Computed values

We ran harmonic transition-state theory on optB88-vdW//rev-vdW-DF2 on NbBr5* → NbBr4* + Br* on I-precovered, Si-terminated NbSi2(10-12) (5.2 I/nm²) (periodic surface cell of 1.53 square nanometres) (remark: the same calculation in rev-vdW-DF2 missed its lab check on clean surfaces' barriers; the saddle has no imaginary mode on a rigid slab; the surface itself rearranges; the layer rearranges into a higher form than its reference, and a lower one may exist; may be too fast, as any rise to the separated fragments isn't counted) and found that its log10 of the reaction probability per collision from the gas (300 °C, if the layer doesn't block it) is -11.6. We ran RPBE//rev-vdW-DF2 on Me-amd* + BH2* formation from BH2N(C(CH3)(NCH3))(CH3)* on a (10-15)-oriented Ru surface (Me-amd: N,N'-dimethylacetamidinate) (remark: a lower, chelated state may have been missed) and found that its activation barrier from the adsorbed reactant is 0.41 eV. We ran rev-vdW-DF2 on HCHO adsorbed on the Rh(111) surface with 1.9 preadsorbed EtCp ligands per nm² (periodic surface cell of 1.57 square nanometres) and found that its net Bader charge on the adsorbate is -0.52 e, its work function change on adsorption is 0.09 eV and its highest harmonic wavenumber of the adsorbate is 2866 cm-1. When bismuth replacing niobium in B-niobium pentoxide is calculated with hybrid DFT (HSE06), the distance from the Bi atom to its nearest neighbour, O (charge +1) is 2.02 Å, the displacement of the Bi atom from the lattice site (charge +1) is 0.20 Å, the distance from the Bi atom to its nearest neighbour, O (charge 0) is 1.99 Å, the displacement of the Bi atom from the lattice site (charge 0) is 0.09 Å, the distance from the Bi atom to its nearest neighbour, O (charge -2) is 2.12 Å and the displacement of the Bi atom from the lattice site (charge -2) is 0.11 Å. We ran r2SCAN+rVV10 on r2SCAN geometries on one impact of a neutral 25 eV Kr atom on rearranged form of amorphous SiO2 with F (incident along the normal, aimed at a point 0.1 Å from the highest Si atom, on a line that passes 0.89 Å from F 0.8 Å above the top and 0.10 Å from Si 0.4 Å below the top, slab at 0 K) (remark: not checked against measurements; one trajectory, not a mean; a learned potential made the glass) and found that its lasting energy change (of the relaxed slab and whatever left it, at rest, over the untouched slab and the free projectile) is 5.36 eV. We ran ωB97X-D3(BJ) on the transition state of the gas-phase protolysis MoO2I2 + CH3CH(CH3)OH → MoO2(CH3CH(CH3)O)I + HI (on the S = 0 spin surface) and found that its Mo-I distance (breaking bond) is 3.25 Å, its Mo-I Mayer bond order (breaking bond) is 0.38, its H-O distance (breaking bond) is 1.35 Å, its H-O Mayer bond order (breaking bond) is 0.25, its Mo-O distance (forming bond) is 1.95 Å and its Mo-O Mayer bond order (forming bond) is 0.67. We ran G0W0@ωB97X-D3(BJ)//ωB97X-D3(BJ) on gaseous [LiH]2 (name: lithium hydride dimer) and found that its binding energy of occupied level 1 (counted from the highest, with levels of like energy grouped) is 8.4 eV. When N diffusion into the Sc-terminated ScSi(010) surface (axes c < a < b, 1.7 N atoms/nm², from the most stable surface site to the most stable site within 2.15 Å below the surface) is calculated with rev-vdW-DF2 + harmonic transition-state theory (remark: not checked against measurements; run without spin, though it may be magnetic), the log10 of the rate constant in s⁻¹ (200 °C) is -4.3, the log10 of the rate constant in s⁻¹ (300 °C) is -1.3 and the log10 of the rate constant in s⁻¹ (400 °C) is 0.8. We ran rev-vdW-DF2//r2SCAN+rVV10 on the reaction AlHMe2 → AlMe2* + H* (dissociative adsorption) on clean Al(111) (1.10 nm² simulation cell) (remark: not checked against measurements) and found that its adsorption energy before reaction (negative if bound) is -1.11 eV and its reaction energy (from the separated reactants to the product) is -0.51 eV. When a shorted capacitor of polar (Pca21) Hf0.5Zr0.5O2 (001) between Mo(110) electrodes (8 cation planes thick, ordered alloy, bcc Mo strained to fit the film, abrupt single-domain model, polarization counted from cubic fluorite, with Zn in place of all the outermost cations and 1 O removed for each outermost cation at its top interface, polarized away from the top interface, planes counted from the interface that the polarization points away from) is calculated with r2SCAN+rVV10 (remark: not checked against measurements), the density of states at the Fermi level in cation plane 7 is 0.0075 per eV per cation and the density of states at the Fermi level in cation plane 8 is 0.16 per eV per cation. When an isolated Mn adatom on Fe(100) is calculated with transition-state theory on RPBE (remark: the same calculation in r2SCAN+rVV10 missed its lab check on barriers; functionals disagree on its spin; the prefactor is assumed, and may be tenfold off), the rate per path of exchange with a surface atom (25 °C) is 830000 s⁻¹, the rate per path of exchange with a surface atom (100 °C) is 1.6e+07 s⁻¹, the rate per path of exchange with a surface atom (250 °C) is 4.6e+08 s⁻¹ and the rate per path of exchange with a surface atom (400 °C) is 3e+09 s⁻¹. When yttrium replacing hafnium neighboring aluminum replacing hafnium in monoclinic hafnium oxide [P2_1/c, no. 14] (charge -1, spin 1/2, about C1 symmetry, nucleus: Al with 6 O at 1.85 to 2.16 Å, part of the defect, 1.88 Å from the atom with the most spin) is calculated with hybrid DFT (HSE06) (remark: this charge is never the stable one; the isotropic part lacks core polarization), the principal ²⁷Al hyperfine value (smallest in size) is -11.5 MHz, the principal ²⁷Al hyperfine value (middle in size) is -13.6 MHz and the principal ²⁷Al hyperfine value (largest in size) is -14.2 MHz. We ran PBEsol at r2SCAN's lattice on Si on Ga's site in zinc-blende GaP [F-43m] (charge +1, Td symmetry, local vibrational mode: the only one, 3-fold degenerate) and found that its harmonic wavenumber (64-site cell, one k-point) is 450 cm-1. When an N atom (in a molecule with no bond to the surface; bonded to 2 C and Si; accepting an H bond from N; one of 3 alike) of intact adsorbed SiH(NMe2)3 on β-Si3N4(0001) slab terminated by 6.0 NH2 and 6.0 NH per square nanometer of surface (surface coverage 0.67 nm⁻²) is calculated with PBEsol ΔSCF on r2SCAN+rVV10 geometries (remark: its lab check passed, but had no case like this), the core-level N 1s binding energy (from the vacuum level of the adsorbate-free surface, calibrated to one measured line) is 403.31 eV and the core-level N 1s binding-energy shift (relative to the substrate's own line) is 2.76 eV. We ran r2SCAN on HSE06 geometries on zirconium replacing aluminum neighboring calcium replacing aluminum in α-alumina (charge +2, spin 1, about C1 symmetry, nucleus: Al with 6 O at 1.80 to 2.03 Å, 1.97 Å from the atom with the most spin, mean of 2 alike) (remark: the isotropic part lacks core polarization) and found that its isotropic ²⁷Al hyperfine coupling a is -6.97 MHz and its axial ²⁷Al hyperfine coupling b (A∥ = a + 2b) is -0.29 MHz. When an O atom (bonded to 1 Ga and 3 Zn at 1.88 to 2.07 Å) in non-crystalline In–Ga–Zn oxide with [In]:[Ga]:[Zn] = 2:3:1 (defect-free quenched configuration #5) is calculated with LAK on r2SCAN geometries (remark: such values missed their lab check; a learned potential made the glass), the quadrupole coupling C_Q of ¹⁷O is -1.88 MHz. When an argon interstitial in ordered Ga0.125Al0.875N [Cm, no. 8] (alloy with an ordered atomic arrangement) is calculated with DFT (r2SCAN) (remark: the spin is unsure; a lower state may be missing; the guest may have taken a host atom's site), the unpaired electrons (charge +3) is 1 and the local moment on the Ar atom (charge +3, in its PAW sphere) is 0.00 μB. When a single N atom inserted into amorphous Ta50Si20N30 (in one cell, at the highest saddle of the easiest endless path, with nearby atoms Si 1.70, Si 1.78, Ta 2.11, Ta 2.19 Å away, without zero-point energy) is calculated with RPBE on rescaled r2SCAN geometries (remark: not checked against measurements; exchange with the host's own atoms wasn't searched, and may be easier; for H in metallic glasses such barriers are mostly above the measured ones; a learned potential made the glass), the activation energy of permeation (per atom, from N2 gas) is 1.24 eV. When the aqueous conversion of [MoO2(C3H2O4)(C3H3O4)(OH)]²⁻ (distorted octahedral, singlet, ligand bound by 3 carboxyl O, protonated at carboxyl O) to [MoO2(C3H2O4)2]²⁻ (octahedral, singlet, ligand bound by 4 carboxyl O) (balanced by liquid water; ligand, in any protonation state: malonate) is calculated with r2SCAN-D4/SMD//B3LYP-D4 with no outer waters (remark: not checked against measurements), the standard Gibbs energy change at 25 °C is -1.8 kJ/mol. When the band of the symmetric Si-H stretch of SiH3 bonded to Ge (one mode per cell) at the reacting site after the step SiH3CH3(g) → SiH3* + CH3* (at the two atoms of one dimer (bare Si and bare Ge)) on otherwise H-covered Si(001)-2×1 (2.4 nm² cell) is calculated with DFT (PBEsol) (remark: not checked against measurements; the product may have lower forms; rough, from few k-points), the infrared intensity (per cell, summed over both in-plane directions) is 20 km/mol. When Sr-Ti co-doped wurtzite GaN with 25% Sr and 25% Ti on the cation sites (stress-free, Ga24Sr12Ti12N48 SQS supercell, one configuration) is calculated with DFT (r2SCAN) (remark: not checked against measurements), the static permittivity perpendicular to c (at fixed strain) is 13.22 and the static permittivity along c (at fixed strain) is 15.37. We ran LAK on r2SCAN geometries on an In atom (bonded to 5 O at 2.07 to 2.23 Å) in indium gallium oxide (amorphous, 1 In per 2 Ga) (defect-free quenched configuration #4) (remark: such values missed their lab check, which had only other elements; a learned potential made the glass) and found that its quadrupole coupling C_Q of ¹¹⁵In is -203 MHz. We ran DD-PBE0 on HSE06 geometries on Ag on Ga's site in beta-Ga2O3 [C2/m] (charge +1, spin 1/2, on the Ga site with 6 O at a mean 2.00 Å, about C1 symmetry, nucleus: Ga with 4 O at 1.83 to 1.85 Å, 1.85 Å from the atom with the most spin) (remark: the isotropic part lacks core polarization) and found that its isotropic ⁶⁹Ga hyperfine coupling a is -37.1 MHz and its axial ⁶⁹Ga hyperfine coupling b (A∥ = a + 2b) is 2.61 MHz. We ran HSE06 ΔSCF on r2SCAN+rVV10 geometries on a Ta atom (in C8H19N2Ta; bonded to 2 N, and to 2 O of the surface) of the adsorbed product of the step O-H* + O-Ta(NtBu)(NEt2)2* → (O)2Ta(NtBu)(NEt2)* + HNEt2 (earlier: Ta(NtBu)(NEt2)3 binds at O-H and loses NEt2 as HNEt2) on amorphous Ta2O5 bearing 4.7 OH groups per square nanometer (surface coverage 0.79 nm⁻²) (remark: its lab check passed, but had no case like this; one small patch, and a learned potential made the glass; the surface is metastable, as it has a lower form; its calibration, in a metal, may not carry over; the product may have lower forms; less sure for a transition metal in a compound) and found that its core-level Ta 4f7/2 binding energy (from the vacuum level of the adsorbate-free surface, calibrated to one measured line) is 28.88 eV. When near-surface diffusion of P deeper into Ni/Si-terminated NiSi(111) (lattice parameters b < a < c, 1.3 P atoms per nm², most stable surface site → most stable site 0–2.15 Å deep) is calculated with rev-vdW-DF2 (remark: not checked against measurements; the saddle leads to a state with a displaced host atom), the overall barrier (without zero-point energy) is 3.44 eV and the zero-point correction to the barrier is 0 eV. We ran rev-vdW-DF2//r2SCAN+rVV10 on the reaction B(C2H5)3(g) + H* → B(C2H5)2* + C2H6(g) (exchange with a surface group; the molecule's C atom bonds to the surface group's H atom, and the rest of the molecule stays on the surface) at a surface Al atom on H-covered AlN(0001) (3/4-monolayer H on the top-layer atoms, 1.00 nm² in-plane cell) (remark: not checked against measurements) and found that its activation barrier (from the adsorbed state) is 1.26 eV, its transition-state energy (relative to the separated reactants) is 0.31 eV, its reverse barrier (from the adsorbed products) is 0.95 eV and its overall barrier (largest rise from any state to a later one, desorption included) is 1.26 eV. When a Ga dangling bond (backed by three N) with added NH2 near the interface of SiO2 on the polar faces of GaN (0.6 Å into the GaN from interface 1, the Ga face, (0001), of GaN against SiO2) is calculated with TASK (remark: one site in one model; shallow levels aren't counted; a lower structure may be missing; the passivant also bonds to other atoms; its depth differs with its charge), the stable charge across the gap of GaN is 0.00 e. When Al(Me-amd)(CH3)2 adsorption on the Al/Ru-terminated (110) surface of RuAl (Me-amd: N,N'-dimethylacetamidinate) is calculated with detailed balance with unit sticking on r2SCAN+rVV10//rev-vdW-DF2 (remark: the same calculation in rev-vdW-DF2 missed its lab check on binding energies; some starts fell apart, so it may be short-lived; the slab's lower magnetic state isn't used), the log10 of the desorption rate constant in s⁻¹ (200 °C) is -4.6, the log10 of the desorption rate constant in s⁻¹ (300 °C) is -0.1 and the log10 of the desorption rate constant in s⁻¹ (400 °C) is 3.0. We ran r2SCAN+rVV10 on wurtzite Zn0.67Mg0.33O with silicon substituted on 4.17% of cation sites and a compensating cation-vacancy concentration of 4.17% of cation sites (stress-free, Zn28Mg16Si2O48 SQS supercell, one configuration) and found that its volume per cation site is 23.19 Å³, its c/a ratio is 1.584 and its mean internal parameter u is 0.3896. When an O atom (bonded to 1 In and 2 Ga; 2.96 Å from the defect) at an O vacancy (charge 0; the missing O was bonded to 1 In and 2 Ga; nearest metals Ga at 1.5 Å, In at 2.1 Å, Ga at 2.1 Å, In at 3.0 Å and In at 3.5 Å) in indium gallium oxide (amorphous, 2 In per 1 Ga) is calculated with DFT (r2SCAN) (remark: not checked against measurements; a learned potential made the glass; with the core hole its sign may differ), the initial-state O 1s binding-energy shift (relative to its element's mean in the defect-free film) is -0.20 eV and the initial-state O 1s binding-energy shift (relative to the same atom without the defect) is -0.05 eV. When dicobalt hexacarbonyl tert-butylacetylene adsorbed on bare Cu2O(111) (intact molecule, surface coverage 0.81 nm^-2) is calculated with r2SCAN+rVV10 (remark: partly dissociated, with a bond stretched by over 18%; the surface is metastable, as it has a lower form; a bond of the surface opens), the net Bader charge on the adsorbate is -0.20 e and the vacuum level shift on adsorption is -0.17 eV. When N on O's site next to N on O's site in alpha-quartz GeO2 [P3121] (charge +1, spin 1/2, about C1 symmetry, nucleus: Ge with 3 O at 1.72 to 1.74 Å and 1 N at 1.95 Å, 1.95 Å from the atom with the most spin) is calculated with DD-PBE0 on HSE06 geometries (remark: the isotropic part lacks core polarization), the isotropic ⁷³Ge hyperfine coupling a is 10.3 MHz and the axial ⁷³Ge hyperfine coupling b (A∥ = a + 2b) is 0.50 MHz.